DFT results

Task: estimate the r2SCAN result for BaGd in Pm-3m (-1% biaxial strain in the (001) plane) (remark: doubtful).
Answer: density of states within about 0.2 eV of the Fermi energy 1.092 states/eV per atom and spin polarization near E_F 8.31 %

Q: What does RPBE give for MnCoNiAl in P4mm (+2.25% shear strain between [110] and [001])?
A: The density of states within about 0.2 eV of the Fermi energy is 0.459 states/eV per atom, the spin polarization near E_F is 28.38 % and the maximum spin magnetic moment on a single atom is 3.087 μ_B.

Task: estimate the r2SCAN result for BaSrRu2O6 in Imm2.
Answer: density of states within about 0.2 eV of the Fermi energy 0.214 states/eV per atom, spin polarization near E_F -92.57 % and maximum spin magnetic moment on a single atom 1.085 μ_B

Q: What does r2SCAN+SOC give for B2 TiRu in Pm-3m?
A: The density of states within about 0.2 eV of the Fermi energy is 0.239 states/eV per atom, the Fermi-surface average of v_F is 6.662 10⁵ m/s, the G_VRH is 116.5 GPa, the aggregate Young's modulus Y (VRH) is 298.7 GPa, the single-crystal elastic constant C11 is 448.6 GPa and the single-crystal elastic constant C12 is 118.9 GPa.

Q: What does r2SCAN give for intermetallic MnNiAl2 in #123?
A: The density of states within about 0.2 eV of the Fermi energy is 0.476 states/eV per atom, the Fermi-surface average of v_F is 4.644 10⁵ m/s, the spin polarization near E_F is 8.59 % and the maximum spin magnetic moment on a single atom is 2.827 μ_B.

Q: What does r2SCAN+rVV10 give for Cu2AlSb in Pmn21?
A: The density of states within about 0.2 eV of the Fermi energy is 0.297 states/eV per atom.

Task: estimate the LDA result for ScGe2BiSe5 in #156 (+2% biaxial strain parallel to (0001)) (remark: doubtful).
Answer: density of states within about 0.2 eV of the Fermi energy 0.186 states/eV per atom

Task: estimate the r2SCAN result for intermetallic CoNiCuAl3 in #38 (shear strain of +4.5% between the [100] and [001] directions).
Answer: density of states within about 0.2 eV of the Fermi energy 0.400 states/eV per atom, energy difference ΔE with respect to the unstrained lattice 9.877 meV per atom and shear component of the stress tensor 5.923 GPa

Task: estimate the rVV10 result for zirconium molybdenum telluride (ZrMoTe4) in #187.
Answer: density of states within about 0.2 eV of the Fermi energy 0.293 states/eV per atom

Task: estimate the LDA result for TaSTe in #187.
Answer: density of states within about 0.2 eV of the Fermi energy 1.031 states/eV per atom

Q: What does PBEsol give for cesium copper cobalt fluoride (Cs2CuCoF6) in #225?
A: The density of states within about 0.2 eV of the Fermi energy is 1.094 states/eV per atom, the spin polarization near E_F is -52.13 % and the maximum spin magnetic moment on a single atom is 2.650 μ_B.

Q: What does LDA give for SnWS2Se2 in #156?
A: The density of states within about 0.2 eV of the Fermi energy is 0.261 states/eV per atom.

Task: estimate the r2SCAN result for tungsten titanium oxide (WTiO4) in #65 (shear strain of +2.4% between the [100] and [001] directions).
Answer: density of states within about 0.2 eV of the Fermi energy 0.608 states/eV per atom

Task: estimate the r2SCAN result for HfNbN2 in P-6m2 (at 10 GPa).
Answer: density of states within about 0.2 eV of the Fermi energy 0.323 states/eV per atom and Fermi-surface average of v_F 4.843 10⁵ m/s

Q: What does PBE+rVV10L give for AlAsS4 in #65 (at the lattice parameters of AlVS4)?
A: The density of states within about 0.2 eV of the Fermi energy is 0.386 states/eV per atom.

Q: What does PBE give for lead zinc germanide (PbZn2Ge2) in #139?
A: The density of states within about 0.2 eV of the Fermi energy is 0.300 states/eV per atom.